Computed values

formula & space group & method & result \\
\hline
Fe4Co2GeSi & P-4m2, #115 & r2SCAN & magnetisation 1.46 T; spin polarisation at Fermi level -35 % \\
NiPdPt2 & R3m & r2SCAN & magnetisation 0.39 T; spin polarisation at Fermi level -20 % \\
La4Y5 & I4/mmm, #139 & r2SCAN & magnetisation 0.028 T; spin polarisation at Fermi level 19 % \\
CoRh4 & R-3m, #166 & r2SCAN & magnetisation 0.43 T; spin polarisation at Fermi level -17 % \\
Sc3Ni8Ag & R3m & r2SCAN & magnetisation 0.035 T; spin polarisation at Fermi level -12 % \\
NiPd3 & Pnnm, #58 & r2SCAN & magnetisation 0.42 T; spin polarisation at Fermi level -67 % \\
Ti5Fe4Al & P4/mmm & r2SCAN & magnetisation 0.15 T; spin polarisation at Fermi level 3 % \\
CsAgNpCl6 & Imma, #74 & r2SCAN+U & magnetisation 0.11 T \\